First-principles data

Compound, Case, Functional, Remark, Result
bare W(110) surface, "reaction HfCp(OMe)3 → C8H13HfO3* + H* (by C-H scission; HfCp(OMe)3 = (cyclopentadienyl)trimethoxohafnium) at a full inhibitor layer of aniline (bound by aniline → C6H6N* + ½ H2; 2.0 per nm²), less one molecule per cell,, A = 1.48 nm² per cell", r²SCAN+rVV10, -, reacting C–H bond distance at the saddle point 1.49 angstrom; reacting H–W bond distance at the saddle point 1.79 angstrom; reacting C–W bond distance at the saddle point 2.38 angstrom
bare Ru(0001), "reaction Ru(chd)(CO)3 → C9H7O3Ru* + H* (by C-H scission; Ru(chd)(CO)3 = tricarbonyl(1,3-cyclohexadiene)ruthenium) at a full inhibitor layer of bis(dimethylamino)dimethylsilane (bound by SiMe2(NMe2)2 → SiC6H17N2* + ½ H2; 1.9 per nm²), 1.57 nm² cell", r²SCAN+rVV10, "an unconfirmed saddle; the inhibitors move aside, over an unknown barrier", reacting C–H bond distance at the saddle point 1.57 angstrom; reacting H–Ru bond distance at the saddle point 2.76 angstrom; reacting C–Ru bond distance at the saddle point 3.60 angstrom